First-principles data

When a Ga atom (bonded to 5 O; 2.55 Å from the defect) at an O vacancy holding two H (charge +2; as one H on metal and a hydroxyl; the missing O was bonded to 3 Ga; nearest metals Ga at 2.0 Å, Ga at 2.1 Å, Ga at 2.3 Å, Ga at 2.8 Å and Ga at 3.1 Å) in indium gallium oxide (amorphous, 1 In per 2 Ga) is calculated with HSE06 on r2SCAN geometries (remark: such values missed their lab check; a learned potential made the glass), the quadrupole coupling C_Q of ⁷¹Ga is 9.0 MHz.

When the reaction CoH(PF$_{3}$)$_{4}$* → CoH(PF$_{3}$)$_{3}$* + PF$_{3}$* on the Co/Si termination of CoSi(100) precovered by CH$_{3}$ at 5.1 per nm² (1.56 nm² of surface per periodic cell) is calculated with rev-vdW-DF2 (remark: this method missed its lab check on clean surfaces' barriers; only an estimate, as no saddle converged; the clean surface's value is doubtful), the energy of the transition state less that on the clean surface, both relative to the gas is 1.15 eV.

We ran r²SCAN on an In atom (bonded to 6 O; to 5 O without the defect; 2.95 Å from the defect) at interstitial H (charge -1; as a hydroxyl; nearest metals Zn at 2.4 Å, In at 2.6 Å, In at 2.7 Å, In at 3.0 Å and In at 3.3 Å) in amorphous indium gallium zinc oxide with an atomic ratio of In:Ga:Zn = 4:1:1 (remark: such values missed their lab check, which had only other elements; a learned potential made the glass; metals trap two of the electrons, and in HSE06 such forms are almost never as stable as charge +1; includes a lasting rearrangement of the glass) and found that its quadrupole coupling C_Q of ¹¹⁵In is 282 MHz and its field-gradient asymmetry η is 0.49.

We ran DD-PBE0 on HSE06 geometries on Zn on Ga's site next to interstitial F in wurtzite GaN (space group P63mc) (charge -1, spin 1/2, about Cs symmetry, nucleus: F with 1 Zn at 1.96 Å, 1 N at 2.19 Å and 2 Ga at 2.20 Å, part of the defect, 2.19 Å from the atom with the most spin) and found that its isotropic ¹⁹F hyperfine coupling a is 246 MHz, its axial ¹⁹F hyperfine coupling b (A∥ = a + 2b) is 145 MHz and its net spin on the atom (in its Voronoi cell) is 0.072 electrons.

When one impact of a neutral 35 eV Ar atom on surface obtained by adding 13.5 F atoms per nm² to pristine Si(100) with tilted dimers in p(2×2) order (normal incidence, impact parameter 0.72 Å to F (1.0 Å above the top) and 1.81 Å to Si (0.2 Å below the top), slab at 0 K) is calculated with r²SCAN (remark: not checked against measurements; one trajectory, not a mean), the lasting energy change (of the relaxed slab and whatever left it, at rest, over the untouched slab and the free projectile) is 5.68 eV.

When atomic silicon adsorbed on the (110) surface of Mo (space group Im$\bar{3}$m) (Si adsorbed at the step of unreconstructed (5 4 $\bar{1}$) (step line along [1$\bar{1}$1], 11.5 Å terraces), one per 8.1 Å of step, bonded to 2 Mo of the step foot, 1 Mo of the terrace and 1 Mo of the step edge) is calculated with GGA-PBEsol, the height above the unrelaxed step edge is -0.32 Å, the offset from the unrelaxed step edge towards the lower terrace is 2.37 Å and the shortest Si-Mo distance is 2.49 Å.

We ran HSE06 on r2SCAN geometries on GaP:C (F-43m, N_C = 7.7×10²⁰ cm⁻³, 3.12% of P sites) (periodic neutral impurities, r2SCAN lattice of the undoped host, spin-orbit coupling neglected) (remark: not checked against measurements) and found that its energy of the conduction valley at L relative to the band edge (undoped host) is 0.240 eV, its change on doping in the energy of the conduction valley at L relative to the band edge is -0.038 eV, its energy of the conduction valley at Γ relative to the band edge (undoped host) is 0.508 eV and its change on doping in the energy of the conduction valley at Γ relative to the band edge is -0.048 eV.

We ran r²SCAN on the Σ13 (320)[001] symmetric tilt grain boundary in fcc Cu (elongated normal to the grain boundary at 0 K with transverse dimensions constrained, 50-site bicrystal of least width 3.6 Å, boundaries separated by 13 Å, 450 eV plane-wave cutoff, strain based on the clean bicrystal's length, positive values tensile) (remark: not fully relaxed) and found that its normal stress (at 18% strain) is 10.7 GPa.

When the gas-phase reaction Ru(iPr-amd)2(CO)2 + H2 → RuH(iPr-amd)(CO)2 + HiPr-amd (iPr-amd: N,N'-diisopropylacetamidinato) is calculated with ωB97M-V//PBE0-D3(BJ) (remark: not checked against measurements), the Gibbs energy of reaction at 500 K and 1 bar is 12 kJ/mol and the Gibbs energy of reaction at 700 K and 1 bar is -10 kJ/mol.

When an O atom (bonded to 3 Ga; 2.85 Å from the defect) at an O vacancy (charge 0; the missing O was bonded to 3 Ga; nearest metals Ga at 1.5 Å, Ga at 1.6 Å, Ga at 2.1 Å, Ga at 3.2 Å and Ga at 3.4 Å) in amorphous Ga2O3 is calculated with r²SCAN (remark: not checked against measurements; a learned potential made the glass; with the core hole its sign may differ), the initial-state O 1s binding-energy shift (relative to its element's mean in the defect-free film) is -0.17 eV and the initial-state O 1s binding-energy shift (relative to the same atom without the defect) is -0.20 eV.

When the etch step (*N)SiF3 + HF(g) → *NH + SiF4(g) (HF breaking the last Si-N back bond, with a neighbouring group of the surface as the proton's relay; once the site has reacted with 2 HF) on β-Si3N4(0001) with 6.0 OH and 6.0 NH per nm² (1.50 nm² cell) is calculated with HSE06-D3(BJ)//r2SCAN+rVV10 with a ωB97M-V cluster correction (remark: r2SCAN+rVV10 missed its lab check on barriers; a lower path may exist; the surface is metastable, as it has a lower form), the activation barrier (from the adsorbed state) is 2.06 eV, the transition-state energy (relative to the separated reactants) is 1.50 eV and the reverse barrier (from the adsorbed products) is 2.37 eV.

We ran TASK on r2SCAN geometries on InSb:Mg (F-43m, N_Mg = 9.0×10²⁰ cm⁻³, 6.25% of In sites) (periodically repeated neutral impurity, at the pure host's r2SCAN+rVV10 lattice constants, SOC not included) (remark: the same calculation in HSE06 missed its lab check) and found that its rise of the absorption edge is 0.792 eV, its optical effective mass of the holes is 0.408 m_e and its unscreened plasma energy is 1.74 eV.

We ran r2SCAN + T-matrix and Boltzmann transport on B incorporated on the As sublattice in zinc-blende AlAs (charge q = 0, 2S = 2) (remark: this method missed its lab check; leaves out scattering by the defect's spin or reorientation; rough, as its electronic state depends on the k-points; sensitive to a small gap between the defect's levels) and found that its lattice thermal conductivity at 300 K (1e17 defects/cm³) is 99.0 W/(m K), its lattice thermal conductivity at 300 K (1e18 defects/cm³) is 91.0 W/(m K), its lattice thermal conductivity at 300 K (1e19 defects/cm³) is 62.0 W/(m K), its lattice thermal conductivity at 300 K (1e20 defects/cm³) is 20.6 W/(m K) and its lattice thermal conductivity at 300 K (1e21 defects/cm³) is 4.71 W/(m K).

When polar orthorhombic (Pca21) HfO$_{2}$ with Tb on 18.8% of the cation sites and compensating vacancies on 4.69% of the O sites (zero stress, one Hf$_{26}$Tb$_{6}$O$_{61}$ special quasirandom structure (SQS)) is calculated with r²SCAN (remark: not checked against measurements; the polar phase is strongly distorted), the lattice constant a is 5.239 Å, the lattice constant b is 5.134 Å and the lattice constant c is 5.124 Å.

We ran LDA on r2SCAN+rVV10 geometries on a substrate-free film of 7 cation layers cut parallel to (0001) from a wurtzite-type ZnO crystal (P63mc) (2×2 cell, with 2 × (OH⁻ added on the positive face and H⁺ added on the negative face), doped with 2 N for O and 1 O vacancy per 36 Å² cell, dopants in the outermost cation layer at the polarization's negative face) (remark: not checked against measurements) and found that its solution energy (taking up NH3 and giving off H2O) is 1.677 eV per N.

When an O atom (bonded to 4 In; 3.18 Å from the defect) at interstitial H (charge -1; as a hydroxyl; nearest metals In at 2.3 Å, In at 2.7 Å, In at 2.7 Å, In at 2.8 Å and In at 3.1 Å) in non-crystalline In$_{2}$O$_{3}$ is calculated with LAK on r2SCAN geometries (remark: such values missed their lab check; a learned potential made the glass; it may ionize in a larger cell; metals trap two of the electrons, and in HSE06 such forms are almost never as stable as charge +1; includes a lasting rearrangement of the glass), the quadrupole coupling C_Q of ¹⁷O is 4.43 MHz.

When interstitial C at the C core of the Frank partial of vacancy type in SiC (space group P63mc) (4H polytype, Burgers vector 1/4[0001], line along ⟨11-20⟩, fault plane (0001), lowest core structure found, one defect per 12.3 Å of line) is calculated with dielectric-dependent r2SCAN hybrid on r2SCAN geometries (remark: the same calculation in r2SCAN missed its lab check in Si; the core shifts or is rebuilt, so it depends on the defects' spacing; may include the metastable core's own relaxation), the binding energy to the dislocation (positive if they attract, charge 0) is 5.03 eV.

We ran DD-r2SCAN + one-dimensional multiphonon theory with HSE06 coupling on Rh incorporated on the Hf sublattice in ordered Hf$_{0.5}$Zr$_{0.5}$O$_{2}$ (space group Pc) (total magnetic moment 2 μB for q = +1 and 1 μB for q = 0) (remark: the host also self-traps holes; from an extrapolated curve; such values missed their lab check badly, and real capture can be far faster) and found that its direct multiphonon capture cross-section at 300 K (hole capture at charge 0) is 4.2e-15 cm².

When an O atom (in C3NiO3; bonded to C; one of 3 alike) of the adsorbed product of the step Ni(CO)4 → Ni(CO)3* + CO on (101) surface of α-cristobalite SiO$_{2}$ with a single-silanol density of 4.9 nm⁻² (coverage 0.61 × 10¹⁴ cm⁻²) is calculated with r2SCAN ΔSCF on r2SCAN+rVV10 geometries (remark: not checked against measurements; the product may have lower forms), the core-level O 1s binding-energy shift (relative to O bonded to C in gaseous Ni(CO)4) is -1.08 eV, the initial-state part of the O 1s shift (relative to O bonded to C in gaseous Ni(CO)4) is -0.34 eV and the final-state (screening) part of the O 1s shift (relative to O bonded to C in gaseous Ni(CO)4) is -0.74 eV.

We ran r²SCAN on a pair made of a Ge vacancy defect and O at an interstitial site in zinc-blende Si$_{0.5}$Ge$_{0.5}$ (chemically ordered alloy, total spin moment of 0 μ_B in the 0 charge state and 1 μ_B in the -1 charge state, with the -1 state in a metastable geometry) (remark: such values missed their lab check) and found that its emission width at 0 K (electron capture at charge 0) is 0.09 eV and its emission width at 0 K (hole capture at charge -1) is 0.08 eV.

When a pair made of Al incorporated on the Hf sublattice and Cu at an interstitial site in monoclinic HfO$_{2}$ (space group P2$_{1}$/c) (charge 0, atom: O with 1 Al at 2.04 Å, 1 Cu at 2.10 Å and 2 Hf at 2.11 to 2.23 Å, 2.0 Å from the defect) is calculated with r²SCAN, the Bader charge of O (ground state) is -1.39 e and the change in the Bader charge of O (from the perfect crystal) is -0.09 e.

We ran r2SCAN on r2SCAN+rVV10 geometries on reacted SiH2I2 (split into H2ISi (on In and P) and I (on In)) on clean InP(110) surface (coverage 0.68 × 10¹⁴ cm⁻²) (remark: other products may be lower) and found that its shift of the vacuum level by the adsorbate (relative to the adsorbate-free surface) is 0.12 eV.

We ran HSE06 on r2SCAN geometries on an In atom (bonded to 6 O; 3.90 Å from the defect) at an O vacancy holding one H (charge +1; as H on metal; the missing O was bonded to 2 In and 1 Ga; nearest metals Ga at 1.7 Å, In at 2.2 Å, In at 2.3 Å, In at 3.6 Å and In at 3.7 Å) in indium gallium oxide (amorphous, 1 In per 1 Ga) (remark: such values missed their lab check, which had only other elements; a learned potential made the glass) and found that its quadrupole coupling C_Q of ¹¹⁵In is -210 MHz.

When SiH$_{4}$ adsorbed on Si-terminated PtSi(011) (axes b < a < c) carrying 15.8 preadsorbed Si per nm² (1.58 nm² of surface per periodic cell) is calculated with rev-vdW-DF2 (remark: this method missed its lab check on clean surfaces; the search may have missed a lower arrangement of the layer), the adsorption energy (negative if bound) is -0.26 eV and the change in adsorption energy from the clean surface (positive if weaker) is -0.04 eV.

When the reaction Rh(CH2CHCH2)2* → Rh(CH2CHCH2)* + CH2CHCH2* on Rh(100) is calculated with r2SCAN+rVV10//rev-vdW-DF2 (remark: this method puts whole depositions too far uphill), the reaction energy (each species adsorbed separately) is -0.03 eV.

When SiH$_{3}$SiHSiH$_{3}$ adsorbed on Si-terminated NbSi$_{2}$(10$\bar{1}$2) precovered with 6.5 Br per nm² (1.53 nm² of surface per periodic cell) is calculated with RPBE//rev-vdW-DF2 (remark: the same calculation in rev-vdW-DF2 missed its lab check on clean surfaces; the surface itself rearranges; the layer rearranges into a higher form than its reference, and a lower one may exist; an adsorbed state may be short-lived), the formation energy (against SiH4(g) and H2(g)) is 1.44 eV and the change in adsorption energy from the clean surface (positive if weaker) is 1.99 eV.

We ran RPBE on diffusion of the interstitial O along the coincidence interface of C54 TiSi2(001) with N-terminated TiN(111) (7 surface cells matched to 19, twisted by 4.2°, TiN under -3.1% and -3.6% strain, shortest axis taken as a and longest as c) (remark: the same calculation in r2SCAN missed its lab check; an idealized interface; some host atoms leave their sites in the lowest form) and found that its segregation energy from the same defect in bulk TiSi2 (negative if bound) is -2.40 eV.

When a pair made of H at an interstitial site and a native O interstitial in cubic O$_{3}$Y$_{2}$ (space group Ia$\bar{3}$) (charge 0, spin 1/2, about C1 symmetry, nucleus: Y with 7 O at 2.25 to 2.36 Å, 2.25 Å from the atom with the most spin) is calculated with DD-PBE0 on HSE06 geometries (remark: this charge is never the stable one), the net spin on the atom (in its Voronoi cell) is -0.008 electrons.

We ran TASK on r2SCAN geometries on Ge-doped α-Ga$_{2}$O$_{3}$ (space group R-3c), 1.56% Ge on the Ga sublattice, 6.5×10²⁰ cm⁻³ (periodic neutral impurities, r2SCAN lattice of the undoped host, spin-orbit coupling neglected) (remark: not checked against measurements) and found that its shift of the valence band edge on doping (aligned at the host's cores) is -0.019 eV, its spectral weight kept by the valence band edge is 98 %, its share of the valence band edge on Ge is 0.0 %, its shift of the conduction band edge on doping (aligned at the host's cores) is -0.090 eV, its spectral weight kept by the conduction band edge is 98 % and its share of the conduction band edge on Ge is 2.3 %.

When an Na atom occupying an W site in amorphous W$_{50}$Si$_{20}$N$_{30}$ (avg. over sites) is calculated with RPBE on r2SCAN geometries (remark: not checked against measurements; a learned potential made the glass; some hops differ from the host atom's; only 2 sites gave a value; sites were chosen for an easy hop of the host's atom), the binding energy to a neighbouring W vacancy (positive if they attract) is 0.52 eV.

We ran r²SCAN on an O atom (bonded to 3 In; 2.87 Å from the defect) at an O vacancy with one H 3.6 Å away (charge -1; as H on metal; the missing O was bonded to 3 In and 1 Ga; the metals nearest to the vacant site are Zn at 1.5 Å, Ga at 1.6 Å, In at 2.5 Å, Zn at 2.8 Å and Zn at 3.5 Å) in amorphous indium gallium zinc oxide with an atomic ratio of In:Ga:Zn = 3:1:2 (remark: not checked against measurements; a learned potential made the glass; it may ionize in a larger cell; metals trap two of the electrons, and in HSE06 such forms are almost never as stable as charge +1; without the cell's charged background, about 0.2 eV higher per unit of positive charge; with the core hole its sign may differ) and found that its initial-state O 1s binding-energy shift (relative to its element's mean in the defect-free film) is -0.47 eV and its initial-state O 1s binding-energy shift (relative to the same atom without the defect) is -0.11 eV.

We ran r2SCAN with semicore states on an O atom (bonded to 3 In and 1 Ga at 2.03 to 2.26 Å) in amorphous indium gallium zinc oxide with an atomic ratio of In:Ga:Zn = 3:1:1 (quenched sample no. 6, free of defects) (remark: such values missed their lab check; a learned potential made the glass) and found that its quadrupole coupling C_Q of ¹⁷O is -1.26 MHz.